With HSE, we obtain for cubic AuBiTe (#198) a calculated energy gap of 0.00 eV.

With HSE, we obtain for the tetragonal In2SbTe(110) surface (#123) (12.2 Å film) a calculated energy gap of 0.00 eV.

Calculations on the tetragonal TaTi2O6(001) surface (#136) (8.9 Å film) with PBEsol+SOC (remark: doubtful: the gap is so narrow that the bands may be crossed or inverted) yield a calculated energy gap of 0.09 eV.

Calculations on the marcasite-type cobalt diselenide(010) surface (11.4 Å film) with BEEF-vdW yield a calculated energy gap of 0.00 eV. When bulk CoSe2 (pyrite, Pa-3) is measured, the band gap is 0 eV (a metal, no gap).

With vdW-DF2, we obtain for the orthorhombic GaAl2PSb2(100) surface (#44) (4.2 Å film) a calculated energy gap of 1.77 eV.

With PBE0, we obtain for orthorhombic Be2Zn2STe3 (#25) a calculated energy gap of 2.96 eV.

Calculations on the orthorhombic Hf5Zn(010) surface (#65) (12.9 Å film) with r2SCAN+SOC yield a calculated energy gap of 0.00 eV.

Calculations on the (010) surface of AgCoF4 (Cmmm) (3.6 Å film) with PBEsol+DMFT (remark: not the ground state) yield a calculated energy gap of 3.77 eV.

Calculations on orthorhombic CdHg2S3 (#44) with HISS yield a calculated energy gap of 1.33 eV.

Calculations on a (10-11)-cut slab of ZrGe2O6 (about 12 Å thick (on the ordered crystal's own axes), with Se for the outermost O) with HSE yield a calculated energy gap of 3.51 eV.

Calculations on tetragonal Mg4RhAg3 (#123) with r²SCAN yield a calculated energy gap of 0.00 eV.

With HISS, we obtain for a (110)-cut slab of Rh5Ni (about 8 Å thick ({100} on the underlying cubic axes), with Pt for the outermost Ni) a calculated energy gap of 0.00 eV.

With HSE, we obtain for tetragonal Cs4Rb4TeSe3 (#107) a calculated energy gap of 2.63 eV.

Calculations on orthorhombic CdHg2S2Se (#36) with HSE yield a calculated energy gap of 0.80 eV.

With HSE, we obtain for the tetragonal YIn6(100) surface (#125) (9.8 Å film) a calculated energy gap of 0.00 eV.

With LDA, we obtain for tetragonal ordered InSb0.5P0.5 (#115) a calculated energy gap of 0.00 eV.